AlGaN2 (P3m1), -2.4% uniaxial strain along [11-20]; DFT-r2SCAN; hole conductivity effective mass (directional harmonic mean): 0.629 m₀; energy relative to the unstrained structure: 6.649 meV atom⁻¹; σ (uniaxial, tension positive): -8.077 GPa